Calculated properties

CaMn2Sb2 [P21/m]
functional: r²SCAN
remark: doubtful: it relaxed to a cell whose proportions differ from the given one's by over 8%
cell volume per atom: 24.4 A^3/atom